Simulation summary

| compound | space group | case | measured | theory | remark | result |
|---|---|---|---|---|---|---|
| In₂GaSb₂As (100) surface | Imm2, No. 44 | thickness t = 8.8 Å | - | LDA | doubtful: it includes the strain energy of another functional's geometry | surface energy 0.56 J m-2 |
| NbMoN2 | P-6m2 | (11-20) surface, 4.4 Å film | - | PBEsol | - | nearest-neighbor distance averaged over all atoms 2.015 Å; separation of the film's two opposite outermost atomic planes 2.883 Å; shortest interatomic distance 1.992 Å |
| 4H-carborundum (10-10) surface | P6₃mc, No. 186 | hydrogen-terminated film, 5.3 Å thick | bulk SiC (4H, P63mc): band gap = 3.2 eV (indirect) | HSE03 | - | calculated band-gap energy 3.97 eV |
| tetragonal hafnium(IV) oxide | - | Nb_Hf, -2% (001) epitaxial strain, dopant fraction 1/8 | - | PBE | - | total spin moment per cell 0.999 μB; maximum site-projected spin moment 0.751 μB |
| Ti₂N₂O | Cmc2₁, No. 36 | Nᵢ×, 30 atoms per supercell | - | LDA | - | calculated largest E_g near the Fermi energy 0.671 eV; calculated energy gap between occupied and unoccupied states 0.247 eV |
| HfZr₃S₈ | P1, No. 1 | Va_Zr× (site 1 of 3), 24 atoms per supercell | - | r2SCAN | doubtful | total spin moment per cell 1.938 μB |
| hexagonal Li3P | P63/mmc | Zn substituting for Li (9-fold site), under +2% of biaxial strain in the (0001) plane, 1 in 54 | - | PBE+D3(BJ) | doubtful | total spin moment per cell 0.229 μB; maximum site-projected spin moment 0.018 μB |
| Ga2NP | P3m1 | - | - | MACE-MPA-0 (machine-learned potential) | - | volume 16.1 A^3/atom |
| MgZnCl₄ | P2/m, No. 10 | sheet, 1 ML | - | PBE+D3 | doubtful: it includes the strain energy of another functional's geometry | ΔE_f -1.52 eV atom⁻¹ |
| WMoSe2Te2 | P3m1 | Br substituting for Se (next to 3 W), 1 in 8 | - | PBE+D3(BJ) | - | unit-cell edge length a 3.380 Å; lattice constant c 13.23 Å; average distance from the dopant site to its 3 nearest neighbors 2.620 Å; volumetric strain based on volume per atom -0.211 % |
| GeSi₃ (11-20) surface | R3m, No. 160 | hydrogen-terminated film, 11.6 Å thick | - | LDA | - | CBM depth below vacuum 3.84 eV |
| In₅GaTe₄Se₂ | - | sheet | - | HSE06@PBE | - | calculated band-gap energy 2.23 eV |